First-principles data

| compound | space group | system | method | remark | highest power factor over relaxation time (300 K) [×10¹⁰ W/(m K² s)] | highest power factor over relaxation time (600 K) [×10¹⁰ W/(m K² s)] | highest power factor over relaxation time (900 K) [×10¹⁰ W/(m K² s)] |
|---|---|---|---|---|---|---|---|
| CdSr₂As₂ | Cmc2₁, No. 36 | p-type conduction | r2SCAN + SOC | The undoped crystal's own electrons and holes change the coefficient by 10 μV/K or more up to 10¹⁸ per cm³ at 900 K, and the second set's often at heavier doping and lower temperature too. Those values hang on the gap, and on giving electrons and holes the same relaxation time. r2SCAN usually makes a gap too narrow. HSE06 gives these bands a gap of 1.19 eV | 4.6 | 15 | 27 |
| Ca₄LuO₁₀B₃ | Cm, No. 8 | conduction-band electrons | r2SCAN + SOC | - | 3.3 | 8.9 | 15 |